Calculated properties

HSE06+D3(BJ) predicts that chromium disulfide [Fmm2, #42] (lattice fixed to that of VS₂) has an onset of the high-absorption region (α ≥ 10/μm) of 1.076 eV, a reflectance (589 nm) of 52.49 %, a n at 589 nm of 4.761, a k at 589 nm of 2.627, a n at 193 nm of 0.947 and a k at 193 nm of 1.724.
PBEsol predicts that NaF₅ [I4₁/amd, #141] (P = 10 GPa) has an onset of the high-absorption region (α ≥ 10/μm) of 1.057 eV, a reflectance (589 nm) of 69.92 %, a n at 589 nm of 1.012, a k at 589 nm of 3.067, a n at 193 nm of 0.666 and a k at 193 nm of 0.093.
PBEsol predicts that BaSrTl2I6 [R3] (+4.5% uniaxial strain along [0001]) has an onset of the high-absorption region (α ≥ 10/μm) of 3.589 eV, a reflectance (589 nm) of 15.38 %, a n at 589 nm of 2.290, a k at 589 nm of 0.000, a n at 193 nm of 1.381 and a k at 193 nm of 1.390.
TM gives Cs3SF [Pm-3m] (on the lattice of Rb3SF) an onset of the high-absorption region (α ≥ 10/μm) of 3.087 eV, a reflectance (589 nm) of 14.53 %, a n at 589 nm of 2.232, a k at 589 nm of 0.000, a n at 193 nm of 1.581 and a k at 193 nm of 0.425.
HSE06 gives ZnSb2SeSCl2 [Cm] (on the lattice of HgSb2SeSCl2) an onset of the high-absorption region (α ≥ 10/μm) of 1.511 eV, a reflectance (589 nm) of 30.43 %, a n at 589 nm of 2.840, a k at 589 nm of 1.258, a n at 193 nm of 1.203 and a k at 193 nm of 2.103.
r²SCAN predicts that ZnInAsSe [R3m] has an onset of the high-absorption region (α ≥ 10/μm) of 2.272 eV, a reflectance (589 nm) of 29.70 %, a n at 589 nm of 3.348, a k at 589 nm of 0.383, a n at 193 nm of 1.918 and a k at 193 nm of 2.099.
GW (G₀W₀@r²SCAN) gives Rb₂TeO₂F₄ [I4/m, #87] (uniaxial strain ∥ [100]: -0.75%) an onset of the high-absorption region (α ≥ 10/μm) of 8.419 eV, a reflectance (589 nm) of 3.158 %, a n at 589 nm of 1.432, a k at 589 nm of 0.000, a n at 193 nm of 1.512 and a k at 193 nm of 0.000.
evGW0@PBEsol gives Ge₂SiN₄ [I4̄2d, #122] (uniaxial strain ∥ [001]: +2%) an onset of the high-absorption region (α ≥ 10/μm) of 5.926 eV, a reflectance (589 nm) of 12.96 %, a n at 589 nm of 2.125, a k at 589 nm of 0.000, a n at 193 nm of 2.604 and a k at 193 nm of 0.234.
HSE06 predicts that β-PbO [Pbcm] (+2% uniaxial strain along [010]) has an onset of the high-absorption region (α ≥ 10/μm) of 3.509 eV, a reflectance (589 nm) of 18.05 %, a n at 589 nm of 2.477, a k at 589 nm of 0.000, a n at 193 nm of 1.887 and a k at 193 nm of 1.440. In the lab, unstrained PbO (massicot, Pbcm) shows a refractive index of 2.61 (at 589 nm).
GW (G₀W₀@r²SCAN) gives cubic PbZrO3 [Pm-3m] an onset of the high-absorption region (α ≥ 10/μm) of 3.788 eV, a reflectance (589 nm) of 19.21 %, a n at 589 nm of 2.560, a k at 589 nm of 0.000, a n at 193 nm of 2.581 and a k at 193 nm of 1.656. In experiments on PbZrO3 (Pbam), the refractive index is 2.2 (at 589 nm, greatest principal value).
LAK gives Cs₂LiAlH₆ [Fm3̄m, #225] an onset of the high-absorption region (α ≥ 10/μm) of 4.798 eV, a reflectance (589 nm) of 10.19 %, a n at 589 nm of 1.938, a k at 589 nm of 0.000, a n at 193 nm of 1.909 and a k at 193 nm of 1.649.
PBEsol predicts that NaBrF2 [R-3m] (-2.4% biaxial strain in the (0001) plane) has an onset of the high-absorption region (α ≥ 10/μm) of 4.968 eV, a reflectance (589 nm) of 7.560 %, a n at 589 nm of 1.758, a k at 589 nm of 0.002, a n at 193 nm of 1.037 and a k at 193 nm of 2.246.
HSE06 predicts that NaLiGeTeO6 [R3] has an onset of the high-absorption region (α ≥ 10/μm) of 6.064 eV, a reflectance (589 nm) of 6.791 %, a n at 589 nm of 1.705, a k at 589 nm of 0.000, a n at 193 nm of 2.026 and a k at 193 nm of 0.256.
HSE06 gives PdGeS [Pca2₁, #29] ((010) biaxial strain, ε = +1.5%) an onset of the high-absorption region (α ≥ 10/μm) of 1.262 eV, a reflectance (589 nm) of 47.26 %, a n at 589 nm of 4.761, a k at 589 nm of 1.708, a n at 193 nm of 1.664 and a k at 193 nm of 1.843.
r²SCAN gives Ga2Al3P5 [Cm] (+0.75% uniaxial strain along [100]) an onset of the high-absorption region (α ≥ 10/μm) of 3.437 eV, a reflectance (589 nm) of 26.95 %, a n at 589 nm of 3.159, a k at 589 nm of 0.000, a n at 193 nm of 1.584 and a k at 193 nm of 3.044.
HSE06 predicts that FrKGaAgCl₆ [F4̄3m, #216] (lattice fixed to that of FrKScAgCl₆) has an onset of the high-absorption region (α ≥ 10/μm) of 4.742 eV, a reflectance (589 nm) of 8.230 %, a n at 589 nm of 1.805, a k at 589 nm of 0.000, a n at 193 nm of 1.962 and a k at 193 nm of 0.444.